Within CAM-B3LYP, Zn2GeSiN4 (space group Pm, no. 6) is found to have a calculated largest energy gap near the Fermi level of 5.214 eV and a calculated energy gap between occupied and unoccupied states of 5.214 eV.

The (10-11) surface of CaSn2Bi2 (space group R-3m) (7.7 Å film) was studied in GGA-PBEsol (remark: doubtful), where its mean density of states in a window of roughly ±0.2 eV centred on EF equals 0.457 states/eV per atom.

Within HSE, Ge substituting for Ga (site 3 of 3) in HfNi6Ga6 (space group C2/m) (1 in 12) is found to have a mean density of states in a window of roughly ±0.4 eV centred on EF of 0.443 states/eV per atom.

The (100) facet of CaCu2GeS4 (space group I-42m, no. 121) (14.5 Å thick layer) was studied in GGA-PBEsol, where its VBM depth below vacuum equals 5.04 eV.

The (11-20) surface of La2Pd2SiAs (space group P-6m2) (6.4 Å film) was studied in HSE, where its workfunction equals 3.46 eV.

The (110) facet of TiNb3 (space group Fm-3m, no. 225) (18.4 Å thick layer) was studied in rev-vdW-DF2 (remark: doubtful), where its mean density of states in a window of roughly ±0.2 eV centred on EF equals 1.736 states/eV per atom.

A neutral aluminum monovacancy (site 1 of 3) in Ti4AgAl5 (space group P4/mmm, no. 123) (40-site supercell) was studied in HISS, where its mean density of states in a window of roughly ±0.4 eV centred on EF equals 0.453 states/eV per atom.

Within HSE, the (010) surface of AgH3NBr (space group P21/m) (5.9 Å film) is found to have a calculated minimum direct energy gap of 3.786 eV.